alpha-Al2O3 in R-3c, N on O's site next to a vacancy of O, net spin 0 μB at charge +3 and 1 μB at charge +2, in a metastable form at charge +2 | r2SCAN meta-GGA (remark: it has rearranged away from the named sites; such values missed their lab check) | relaxation energy (charge +2, from the geometry of charge +3): 4.63 eV